Formula  Symmetry  Theory  Result
ordered Al0.5In0.5P  P-4m2, No. 115  GFN1-xTB (tight binding)  G_H 28.43 GPa; modulus of elasticity (Hill average) 75.07 GPa; mixing enthalpy with respect to F-43m AlP and F-43m InP -193.2 meV/atom; Poisson's ratio from the Hill-averaged bulk and shear moduli 0.320; polycrystalline longitudinal sound velocity 5.496 km/s; transverse wave speed c_T in a polycrystalline solid 2.826 km/s
ordered Si0.25Ge0.75SSe  P1, No. 1  PET-OMAD-S+D3(BJ) (machine-learned potential)  G_H 17.79 GPa; modulus of elasticity (Hill average) 43.50 GPa; highest zone-center phonon frequency of the computed cell 519.2 cm^-1; mixing enthalpy with respect to Pc GeSSe and Pc SiSSe -7.964 meV/atom; Poisson's ratio from the Hill-averaged bulk and shear moduli 0.222; polycrystalline longitudinal sound velocity 3.434 km/s